Crystal  Symmetry  Functional  net magnetic moment μ [μ_B/atom]
AuK₂H₃  #15  r²SCAN  0.00
Sc₂Ba₃O₅Cl₂  #139  r2SCAN+rVV10  0.00